Computed values

Task: estimate the HSE06 ΔSCF on r2SCAN geometries result for the nearest metal to an H on metal at an O vacancy holding one H (charge +1) in amorphous-phase InGaZnO₄ (remark: not checked against measurements; a learned potential made the glass; without the cell's charged background, about 0.2 eV higher per unit of positive charge; some sites include a lasting rearrangement of the glass).
Answer: core-level Ga 2p binding-energy shift (relative to its element's mean in the defect-free film, mean over 22 sites where that is Ga) 0.14 eV, core-level Ga 2p binding-energy shift (relative to its element's mean in the defect-free film, lowest of 22 sites where that is Ga) -0.37 eV, core-level Ga 2p binding-energy shift (relative to its element's mean in the defect-free film, highest of 22 sites where that is Ga) 0.59 eV, core-level Ga 2p binding-energy shift (relative to its element's mean in the defect-free film, mean over the 15 sites where it's bonded to 3 O and 1 H) 0.10 eV and core-level Ga 2p binding-energy shift (relative to its element's mean in the defect-free film, mean over the 7 sites where it's bonded to 4 O and 1 H) 0.23 eV

Task: estimate the r2SCAN ΔSCF result for a Ga atom (neighbours O at 1.84, 1.85 and 1.88 Å; H at 1.56 Å; nearest metal Ga at 3.09 Å; 1.56 Å from the defect) at an O vacancy holding one H (charge -1; as H on metal; the missing O was bonded to 1 In, 1 Ga and 1 Zn; nearest metals Ga at 1.7 Å, In at 2.1 Å, Zn at 2.5 Å, Ga at 2.9 Å and Ga at 3.1 Å) in amorphous oxide with a metal composition of In:Ga:Zn = 1:2:1 (remark: not checked against measurements; a learned potential made the glass; it may ionize in a larger cell; metals trap two of the electrons, and in HSE06 such forms are almost never as stable as charge +1; without the cell's charged background, about 0.2 eV higher per unit of positive charge).
Answer: core-level Ga 2p binding-energy shift (relative to its element's mean in the defect-free film) -0.31 eV

Q: What does HSE06 ΔSCF on r2SCAN geometries give for a Ga atom (neighbours O at 1.86, 1.86, 1.87 and 1.98 Å; H at 1.81 Å; nearest metal In at 2.97 Å; 1.81 Å from the defect) at interstitial H (charge -1; as H on metal; nearest metals Ga at 1.8 Å, In at 1.9 Å, In at 2.7 Å, Ga at 2.9 Å and Ga at 3.4 Å) in amorphous InGaO_x (In/Ga = 1/2) (remark: not checked against measurements; a learned potential made the glass; usually not the lowest form at this charge; without the cell's charged background, about 0.2 eV higher per unit of positive charge)?
A: The core-level Ga 2p binding-energy shift (relative to its element's mean in the defect-free film) is -0.61 eV.

Task: estimate the LAK ΔSCF on r2SCAN geometries result for a Ga atom (with a share of the trapped electrons; neighbours O at 1.97, 1.99, 1.99, 2.11 and 2.24 Å; nearest metal Ga at 2.67 Å; 1.61 Å from the defect) at an O vacancy (charge 0; the missing O was bonded to 3 Ga; nearest metals Ga at 1.5 Å, Ga at 1.6 Å, Ga at 2.2 Å, Ga at 3.4 Å and Ga at 3.5 Å) in amorphous-phase Ga₂O₃ (remark: not checked against measurements; a learned potential made the glass).
Answer: core-level Ga 2p binding-energy shift (relative to its element's mean in the defect-free film) -0.67 eV

Q: What does HSE06 ΔSCF give for a Ga atom (bonded to 1 O at 1.93 Å and 3 As at 2.43 to 2.61 Å; bonded to the added O; 2.1 Å into the In0.5Ga0.5As from the interface) at O on As's site with added H (charge +2; 3.0 Å into the In0.5Ga0.5As from the interface) in a stack of Al2O3 on As-terminated In0.5Ga0.5As(001) (remark: atoms' shifts narrowly missed their lab check; one small model of the interface; the alloy is an ordered stand-in)?
A: The core-level Ga 2p binding-energy shift (relative to the mean line inside the In0.5Ga0.5As without the defect) is 1.08 eV.

Task: estimate the LAK ΔSCF on r2SCAN geometries result for a Ga atom (neighbours O at 1.80, 1.85 and 1.88 Å; H at 1.58 Å; nearest metal In at 2.99 Å; 1.58 Å from the defect) at an O vacancy holding one H (charge -1; as H on metal; the missing O was bonded to 1 In and 2 Ga; nearest metals Ga at 1.8 Å, In at 2.0 Å, Ga at 2.7 Å, Ga at 3.0 Å and Ga at 3.5 Å) in amorphous InGaO_x (In/Ga = 3/1) (remark: not checked against measurements; a learned potential made the glass; it may ionize in a larger cell; metals trap two of the electrons, and in HSE06 such forms are almost never as stable as charge +1; without the cell's charged background, about 0.2 eV higher per unit of positive charge).
Answer: core-level Ga 2p binding-energy shift (relative to its element's mean in the defect-free film) -0.23 eV

Q: What does r2SCAN ΔSCF give for a Ga atom (neighbours O at 1.82, 1.83, 1.87 and 1.89 Å; nearest metal Zn at 2.93 Å) in amorphous oxide with a metal composition of In:Ga:Zn = 5:1:6 (sample 1, generated by quenching, no defect introduced) (remark: not checked against measurements; a learned potential made the glass)?
A: The core-level Ga 2p binding-energy shift (relative to its element's mean in the defect-free film) is 0.16 eV.

Task: estimate the LAK ΔSCF on r2SCAN geometries result for a metal with a share of the trapped electrons at an O vacancy holding one H (charge -1; with two electrons trapped on metals) in amorphous InGaO_x (In/Ga = 1/1) (remark: not checked against measurements; a learned potential made the glass; without the cell's charged background, about 0.2 eV higher per unit of positive charge; some sites may ionize in a larger cell; most sites are probably less stable than at charge +1).
Answer: core-level Ga 2p binding-energy shift (relative to its element's mean in the defect-free film, mean over 4 sites where that is Ga) -0.45 eV, core-level Ga 2p binding-energy shift (relative to its element's mean in the defect-free film, lowest of 4 sites where that is Ga) -0.53 eV, core-level Ga 2p binding-energy shift (relative to its element's mean in the defect-free film, highest of 4 sites where that is Ga) -0.36 eV, core-level In 3d binding-energy shift (relative to its element's mean in the defect-free film, mean over 13 sites where that is In) -0.51 eV, core-level In 3d binding-energy shift (relative to its element's mean in the defect-free film, lowest of 13 sites where that is In) -1.10 eV and core-level In 3d binding-energy shift (relative to its element's mean in the defect-free film, highest of 13 sites where that is In) -0.15 eV